Computed values

With optB88-vdW//rev-vdW-DF2, we obtain for the reaction Ni(tmeda)Cl2* → Ni(CH3N(CH3)CH2CHN(CH3)CH3)Cl2* + H* on Ni-terminated δ-Ni2Si(100) (axes b < a < c) (tmeda: tetramethylethylenediamine) (remark: this method puts whole depositions too far uphill) a ΔE_rxn (species adsorbed separately) of -0.69 eV.

Calculations on the reaction Si-O + HCl → Si-Cl + H-O of one molecule with one Si-O bond in amorphous SiO₂ with one OH group per six Si atoms (Si₃₆O₇₅H₆ model) (single typical site: bond length 1.64 Å, Si under attack with 4 O neighbors, departing O with 2 Si neighbors and a bond angle of 132°) with rev-vdW-DF2 on r2SCAN+rVV10 geometries (remark: the same calculation in r2SCAN+rVV10 missed its lab check on reaction energies; the glass is a bond-switching model; includes a lasting rearrangement of the glass) yield a ΔrE relative to the infinitely separated molecule and glass, negative if exoergic of 0.49 eV.

With RPBE//rev-vdW-DF2, we obtain for the reaction Al(N(CH3)2)2(CH3)* → Al(N(CH3)2)2* + CH3* on Al-terminated γ-TiAl(110) (remark: this method puts whole depositions too far uphill) a ΔE_rxn (species adsorbed separately) of 0.12 eV.

With rev-vdW-DF2, we obtain for the surface reaction SiCl₃CH₃* → CH₃* + SiCl₃* on the Si termination of HfSi(210) indexed with b < c < a (remark: not checked against measurements) a ΔE_rxn (species adsorbed separately) of -0.69 eV.

Calculations on the reaction SiHI* → SiI* + H* on Si-terminated ZrSi2(021) (axes c < a < b) with rev-vdW-DF2 (remark: not checked against measurements) yield a ΔE_rxn (species adsorbed separately) of -0.63 eV.

Calculations on Al(CH₃CH(CH₂)CH₃)(CH₃O)* decomposition to Al(CH₃CH(CH₂)CH₃)* and CH₃O* on aluminum-terminated Al₃Ta(110) with optB88-vdW//rev-vdW-DF2 (remark: this method puts whole depositions too far uphill) yield a ΔE_rxn (species adsorbed separately) of 0.63 eV.

Calculations on SiH₃N(CH₃)₂* → SiH₂N(CH₃)₂* + H* on Si-terminated TiSi(210) (b < c < a) with rev-vdW-DF2 (remark: not checked against measurements) yield a ΔE_rxn (species adsorbed separately) of -0.24 eV.

Calculations on the surface reaction CHCHCHCHCCHC* + O* ⟶ CCHCHCHCCHC* + OH* on the Ru(101̄1) slab with optB88-vdW//rev-vdW-DF2 (remark: not checked against measurements) yield a ΔE_rxn (species adsorbed separately) of -0.02 eV.